Simulation summary

When hexagonal intermetallic TaAuAl (P6_3/mmc) is calculated with HSE12, the lowest optical phonon frequency at Γ (imaginary shown as negative) is 59.96 cm-1.

We ran BEEF-vdW on tetragonal As1 Si1 Te2 Zr2 (P-4m2) (+2.25% (001) biaxial strain, out-of-plane dimension fixed) and found that its density of states N(E) averaged over approximately EF ± 0.2 eV is 0.251 states/eV per atom, its ΔE vs. the undeformed cell is 12.52 meV/atom and its average of the two in-plane principal stresses (tension taken as positive) is 3.597 GPa.

We ran DFT-LDA on orthorhombic ZrTa3Si2 (zirconium tantalum silicide) (Fmm2) and found that its computed energy gap is 0.0 eV.

When tetragonal Zr3Pd4P4 (zirconium palladium phosphide) (I-42m) is calculated with DFT (PBEsol), the density of states N(E) averaged over approximately EF ± 0.4 eV is 0.322 states/eV per atom.

We ran vdW-DF2 on MgSiN2 (Cm) and found that its formation energy from the elements is -1.1 eV per atom.

We ran TASK on Al4CO4 (I-4) and found that its computed direct gap Eg,dir is 5.552 eV.

When trigonal Ge1 I6 Rb1 Sb1 (P312) is calculated with HSE06 hybrid DFT, the computed energy gap is 3.0 eV.

When tetragonal Cd5 O1 S4 (I-4m2) is calculated with DFT (PBEsol), the electron band mass is 0.09 m_e.

When W3Cr5 (P4/mmm) (on the lattice of V3Cr5) is calculated with HSE06 hybrid DFT, the computed energy gap is 0.0 eV.

We ran r2SCAN meta-GGA on hexagonal AlNiP (aluminum nickel phosphide) (P6_3/mmc) (fixed MgNiP cell) and found that its density of states N(E) averaged over approximately EF ± 0.2 eV is 0.473 states/eV per atom and its maximum site-projected spin moment is 0.002 Bohr magnetons.

We ran DFT (PBEsol) on tetragonal LaCoIrGe2 (lanthanum cobalt iridium germanide) (I-4m2) and found that its B0 is 135 GPa.

We ran SevenNet-0 (machine-learned potential) on Gd3Na2InS6 (C2/m) (remark: without LO-TO splitting) and found that its maximum zone-center phonon frequency (no LO-TO splitting) is 260 cm-1.

As measured, unstrained AlSb (zincblende, F-43m) has a band gap of 1.6 eV (0 K). We ran HLE17 on B3 aluminium antimonide ((001)-plane biaxial strain: -1.2%) and found that its computed energy gap is 1.7 eV.

We ran optB86b-vdW on orthorhombic intermetallic Hf2Mo (Cmcm) and found that its density of states N(E) averaged over approximately EF ± 0.2 eV is 1.120 states/eV per atom.

We ran LAK on TaNbWCu3 (Pm) and found that its density of states N(E) averaged over approximately EF ± 0.2 eV is 0.690 states/eV per atom.

We ran DFT-LDA on orthorhombic iron monoaluminide (Imma) ((001)-plane biaxial strain: +1%) and found that its magnetic moment per atom is 0.9 μ_B/atom.